Calculated properties

formula & symmetry & method & conduction-band effective mass [m_0] \\
\hline
K$_2$MnTiS$_4$ & Fddd & r2SCAN+rVV10 & 2.60 \\